{"formula": "cuprite red copper oxide", "case": "H_i–V_O, charge -1, C2v symmetry, local vibrational mode: the highest of 2", "xc": "r²SCAN", "harmonic wavenumber ν̃ [cm⁻¹]": 1217, "harmonic frequency calculated in the 72-atom host supercell with one k-point [cm⁻¹]": 1262, "harmonic wavenumber with deuterium substituted for the hydrogen atom of the defect [cm⁻¹]": 871}
{"formula": "adsorbate-free W(110)", "case": "band of the bend of NH bonded to C and two W (mixed with the bend of CH bonded to two C and W; the lower in wavenumber of 2 such; 2 modes per cell) at the reacting site after the step aniline → NHPh* + H* (aniline dissociates at a bond to H), 1.1 nm² cell", "xc": "PBEsol", "remark": "such values missed their lab check in r2SCAN+rVV10; the product may have lower forms", "intensity-weighted average harmonic wavenumber [cm⁻¹]": 622}
{"formula": "adsorbate-free Mo(110)", "case": "band of the C-H stretch of CH3 bonded to Al and Mo (the lower in wavenumber of 2 such; one mode per cell) at the reacting site after the step AlMe3 → AlMe2* + Me*, 1.1 nm² cell", "xc": "rev-vdW-DF2", "remark": "such values missed their lab check in r2SCAN+rVV10; the product may have lower forms", "band position (harmonic approximation) [cm⁻¹]": 2635}
{"formula": "β-Si3N4(0001) covered with NH2 (6.0 nm⁻²) and NH (6.0 nm⁻²)", "case": "gain peak (mostly the symmetric N-H stretch of weakly hydrogen-bonded NH2 bonded to Si) in the infrared difference spectrum (after less before, reacting groups only, field normal to the surface, 20 cm-1 line width) of the step N-H* + SiPh(OMe)3 → N-SiPh(OMe)2* + MeOH, 1.5 nm² cell", "xc": "r²SCAN+rVV10", "remark": "such values missed their lab check in r2SCAN+rVV10; the product may have lower forms", "band position (harmonic approximation) [cm⁻¹]": 3476}
{"formula": "α-cristobalite SiO2(101) surface with 4.9 single silanol groups per nm²", "case": "band of the rock of CH3 bonded to O (4 modes per cell) at the reacting site after the step O-Hf(OMe)3* + H2S → O-Hf(OMe)2(SH)* + MeOH (earlier: Hf(OMe)4 monomer binds at O-H and loses OMe as MeOH), 1.6 nm² cell", "xc": "PBEsol", "remark": "such values missed their lab check in r2SCAN+rVV10; the product may have lower forms", "intensity-weighted average harmonic wavenumber [cm⁻¹]": 1133}
{"formula": "magnesium monoxide (MgO)", "case": "Na_Mg–N_O, charge +4, Cs symmetry, local vibrational mode: the highest of 3", "xc": "PBEsol at r²SCAN's lattice", "remark": "its lab check passed, but had no case like this", "harmonic wavenumber ν̃ [cm⁻¹]": 946}
{"formula": "H/Si(110) (H-capped everywhere but the reacting site)", "case": "band of the O-H stretch of OH bonded to Si (one mode per cell) at the reacting site after the step H2O(g) → OH* + H* (at two bonded surface atoms (bare Si and bare Si)), 1.3 nm² cell", "xc": "rev-vdW-DF2", "remark": "the product may have lower forms", "band position (harmonic approximation) [cm⁻¹]": 3608}
{"formula": "monoclinic zirconium(IV) oxide", "case": "La_Zr–C_O, charge -1, at a 4-fold site of O, C1 symmetry, local vibrational mode: the only one, an asymmetric Zr-C-Zr stretch", "xc": "PBEsol at r²SCAN's lattice", "remark": "its lab check passed, but had no case like this", "harmonic wavenumber ν̃ [cm⁻¹]": 849}
{"formula": "La2O3(0001) (hexagonal, hydroxylated, 10.0 OH/nm²)", "case": "band of the symmetric La-O stretch of OH bonded to Hf and two La (mixed with the skeletal bend at Hf bonded to three Cl and three O; one mode per cell) at the reacting site before the step O-HfCl3* + H2O → O-HfCl2(OH)* + HCl (earlier: HfCl4 binds at O-H and loses Cl as HCl), 1.2 nm² cell", "xc": "r²SCAN+rVV10", "remark": "such values missed their lab check in r2SCAN+rVV10; one of several forms of this termination; less sure, as it couples to atoms that were held", "band position (harmonic approximation) [cm⁻¹]": 308, "harmonic wavenumber after deuteration (H → D) [cm⁻¹]": 300}
{"formula": "aluminium nitride (AlN)", "case": "N_i–N_i, charge +1, C1 symmetry, local vibrational mode: the highest of 3, shared by the defect's N and N", "xc": "HSE06 at r²SCAN's lattice", "harmonic wavenumber ν̃ [cm⁻¹]": 1353}
{"formula": "4H-SiC", "sg": "P63mc", "case": "N on C's site next to interstitial N, 4H polytype, charge +1, Cs symmetry, local vibrational mode: the 2nd highest of 5", "xc": "r²SCAN", "harmonic wavenumber ν̃ [cm⁻¹]": 1079, "vibrational frequency in the harmonic approximation with both defect N atoms labeled as ¹⁵N rather than ¹⁴N [cm⁻¹]": 1051, "harmonic LVM frequency ω with one ³⁰Si instead of ²⁸Si at a distance of 1.67 Å from the defect N atom [cm⁻¹]": 1073}
{"formula": "(2×2)-O/Ir(111), 0.25 ML in fcc hollow sites", "case": "band of the Ru-O stretch of O bonded to two Ir and Ru (one mode per cell) at the reacting site after the step RuCp2 → Ru(C5H5)* + C5H5*, 1.0 nm² cell", "xc": "PBEsol", "remark": "such values missed their lab check in r2SCAN+rVV10; the product may have lower forms", "band position (harmonic approximation) [cm⁻¹]": 501}
{"formula": "adsorbate-free Rh(111)", "case": "band of the symmetric C-H stretch of CH3 bonded to three Rh (one mode per cell) at the reacting site after the step InMe3 → InMe2* + Me*, 1.0 nm² cell", "xc": "rev-vdW-DF2", "remark": "such values missed their lab check in r2SCAN+rVV10; the product may have lower forms", "band position (harmonic approximation) [cm⁻¹]": 2693}
{"formula": "amorphous InGaZnO4 with 6.9 OH per nm²", "case": "band of the In-O stretch of OH bonded to Al and In (mixed with the skeletal bend at Al bonded to two C and two O; one mode per cell) at the reacting site after the step O-H* + AlMe3 → O-AlMe2* + CH4, 1.2 nm² cell", "xc": "rev-vdW-DF2", "remark": "such values missed their lab check in r2SCAN+rVV10; one small patch, and a learned potential made the glass; the product may have lower forms", "band position (harmonic approximation) [cm⁻¹]": 348}
{"formula": "gallium monoarsenide (GaAs)", "case": "Cu_Ga–B_Ga, charge -2, Cs symmetry, local vibrational mode: the 3rd highest of 3", "xc": "r²SCAN", "harmonic wavenumber ν̃ [cm⁻¹]": 467, "harmonic frequency calculated in the 64-atom host supercell with one k-point [cm⁻¹]": 459, "harmonic LVM frequency for ¹⁰B instead of ¹¹B at the defect B site [cm⁻¹]": 488}
{"formula": "adsorbate-free Ru(0001)", "case": "band of the symmetric W-F stretch of F bonded to W (one mode per cell) at the reacting site before the step WF4* → WF3* + F* (earlier: WF6 dissociates at its bond to F, then the fragment gives F to the face), 1.0 nm² cell", "xc": "rev-vdW-DF2", "remark": "such values missed their lab check in r2SCAN+rVV10", "band position (harmonic approximation) [cm⁻¹]": 670}